PBE+U run on Sr2Mn2O5 (space group Pbam) finished: energy of formation = -2.58 eV/atom
r²SCAN run on AlVC2 (space group R3m) (remark: doubtful: it includes the strain energy of another functional's geometry) finished: energy of formation = -0.02 eV/atom